First-principles data

At the GGA-PBEsol level, LaBiIn2O6 (P-3m1) shows a mh* (harmonic average over directions) of 1.973 m_0.